{"formula": "ZnIr2Ti", "sg": "Fm-3m, #225", "xc": "DFT-r2SCAN", "shortest Ir–Zn distance [Å]": 2.63, "shortest Ti–Ir distance [Å]": 2.63}
{"formula": "Fe5LaAs3", "sg": "Cmcm, #63", "xc": "DFT-r2SCAN", "shortest Fe–As distance [Å]": 2.41, "closest Fe–Fe contact distance [Å]": 2.42, "shortest La–As distance [Å]": 3.04}
{"formula": "AuRb2Cs4O", "sg": "Cm, #8", "xc": "DFT-r2SCAN", "shortest Cs–O distance [Å]": 2.63, "shortest Rb–Au distance [Å]": 3.55}
{"formula": "CuPtMg2", "sg": "I-4m2, #119", "xc": "DFT-r2SCAN", "shortest Mg–Cu distance [Å]": 2.72, "shortest Mg–Pt distance [Å]": 2.72}
{"formula": "Co12Eu2P7", "sg": "P-6, #174", "xc": "DFT-r2SCAN", "shortest Co–P distance [Å]": 2.12, "shortest Eu–P distance [Å]": 2.83}
{"formula": "UPb2AgS5", "sg": "Cmc21, #36", "xc": "r2SCAN+rVV10", "shortest Ag–S distance [Å]": 2.46, "shortest U–S distance [Å]": 2.59, "shortest Pb–S distance [Å]": 2.77}
{"formula": "Pd9NbSc2", "sg": "P4/mmm, #123", "xc": "DFT-r2SCAN", "shortest Nb–Pd distance [Å]": 2.75, "closest Pd–Pd contact distance [Å]": 2.75, "shortest Sc–Pd distance [Å]": 2.77}
{"formula": "Zr4AlN2", "sg": "Cmcm", "xc": "DFT-r2SCAN", "shortest Zr–N distance [Å]": 2.27, "shortest Zr–Al distance [Å]": 2.74}
{"formula": "Nb4Ir5Sb5", "sg": "I-4", "xc": "DFT-r2SCAN", "shortest Nb–Ir distance [Å]": 2.58, "shortest Ir–Sb distance [Å]": 2.63}
{"formula": "V3SnCl8", "sg": "R-3m, #166", "xc": "r2SCAN+U+rVV10", "shortest V–Cl distance [Å]": 2.51, "shortest Sn–Cl distance [Å]": 2.78}
{"formula": "RhN3H9Cl3", "sg": "P21/m, #11", "xc": "r2SCAN+rVV10", "shortest N–H distance [Å]": 1.02, "shortest Rh–N distance [Å]": 2.05, "shortest H–Cl distance [Å]": 2.32, "shortest Rh–Cl distance [Å]": 2.37}
{"formula": "ScLaP", "sg": "P4/nmm, #129", "xc": "DFT-r2SCAN", "shortest Sc–P distance [Å]": 2.79, "shortest La–P distance [Å]": 3.11}
{"formula": "MoTa2Ti6", "sg": "P-3, #147", "xc": "DFT-r2SCAN", "shortest Ti–Mo distance [Å]": 2.66, "shortest Ti–Ta distance [Å]": 2.74}
{"formula": "C13H13N5S", "sg": "P-1, #2", "xc": "r2SCAN+rVV10", "shortest H–N distance [Å]": 1.04, "shortest C–H distance [Å]": 1.08, "shortest C–N distance [Å]": 1.15, "shortest C–S distance [Å]": 1.63}
{"formula": "Co2VTi3", "sg": "P4/mmm, #123", "xc": "DFT-r2SCAN", "shortest Ti–Co distance [Å]": 2.58, "shortest Ti–V distance [Å]": 2.68}
{"formula": "In3Au2PtY3", "sg": "P-62m, #189", "xc": "DFT-r2SCAN", "shortest Pt–In distance [Å]": 2.78, "shortest Au–In distance [Å]": 2.90, "shortest Y–Au distance [Å]": 3.06}
{"formula": "AgPtSr2N", "sg": "P4/mmm, #123", "xc": "DFT-r2SCAN", "shortest Pt–N distance [Å]": 1.92, "shortest Sr–N distance [Å]": 2.71, "shortest Sr–Ag distance [Å]": 3.32}
{"formula": "SrLi2SiTe4", "sg": "I-42m, #121", "xc": "r2SCAN+rVV10", "shortest Si–Te distance [Å]": 2.51, "shortest Li–Te distance [Å]": 2.79, "shortest Sr–Te distance [Å]": 3.50}
{"formula": "La6Sn2AsSe3", "sg": "C2/m", "xc": "r2SCAN+rVV10", "shortest La–As distance [Å]": 3.09, "shortest La–Se distance [Å]": 3.10, "shortest La–Sn distance [Å]": 3.14}
{"formula": "Al3AuSc3Si2", "sg": "P-62m, #189", "xc": "DFT-r2SCAN", "shortest Al–Si distance [Å]": 2.56, "shortest Au–Al distance [Å]": 2.62, "shortest Sc–Au distance [Å]": 2.81}
{"formula": "C15H10BrFO2S", "sg": "P-1, #2", "xc": "r2SCAN+rVV10", "shortest C–H distance [Å]": 1.08, "shortest C–F distance [Å]": 1.35, "shortest C–O distance [Å]": 1.36, "closest C–C contact distance [Å]": 1.37, "shortest O–S distance [Å]": 1.50, "shortest C–Br distance [Å]": 1.90}
{"formula": "SnEu2S4", "sg": "Pbam, #55", "xc": "r2SCAN+rVV10", "shortest Sn–S distance [Å]": 2.54, "shortest Eu–S distance [Å]": 2.87}
{"formula": "PtPdRhZr", "sg": "Pmmm, #47", "xc": "DFT-r2SCAN", "shortest Pd–Pt distance [Å]": 2.79, "shortest Zr–Rh distance [Å]": 2.79}
{"formula": "Pt2IrBa8", "sg": "C2/m, #12", "xc": "DFT-r2SCAN", "shortest Ba–Pt distance [Å]": 2.98, "shortest Ba–Ir distance [Å]": 3.02}
{"formula": "Rb3CeSc2Te6", "sg": "C2/m", "xc": "r2SCAN+rVV10", "shortest Sc–Te distance [Å]": 2.98, "shortest Ce–Te distance [Å]": 3.17, "shortest Rb–Te distance [Å]": 3.52}
{"formula": "LuNaCs2I6", "sg": "Fm-3m, #225", "xc": "r2SCAN+rVV10", "shortest Lu–I distance [Å]": 2.94, "shortest Na–I distance [Å]": 3.06, "shortest Cs–I distance [Å]": 4.25}
{"formula": "Ag2Ca5Sr2", "sg": "Cmce, #64", "xc": "DFT-r2SCAN", "closest Ag–Ag contact distance [Å]": 2.82, "shortest Ca–Ag distance [Å]": 3.17, "shortest Sr–Ca distance [Å]": 4.09}
{"formula": "PtSc2As", "sg": "Amm2, #38", "xc": "DFT-r2SCAN", "shortest Sc–Pt distance [Å]": 2.68, "shortest Pt–As distance [Å]": 2.71}
{"formula": "Pt6NiCo5", "sg": "Immm, #71", "xc": "DFT-r2SCAN", "shortest Co–Pt distance [Å]": 2.63, "shortest Ni–Pt distance [Å]": 2.64}
{"formula": "Pd2CuIn", "sg": "I4/mmm", "xc": "DFT-r2SCAN", "shortest Pd–Cu distance [Å]": 2.74, "shortest Pd–In distance [Å]": 2.74}
{"formula": "CeGe2O6", "sg": "C2/c, #15", "xc": "DFT-r2SCAN", "shortest Ge–O distance [Å]": 1.74, "shortest Ce–O distance [Å]": 2.12}
{"formula": "La2B2C3", "sg": "C2/m, #12", "xc": "DFT-r2SCAN", "shortest B–C distance [Å]": 1.42, "shortest La–C distance [Å]": 2.54}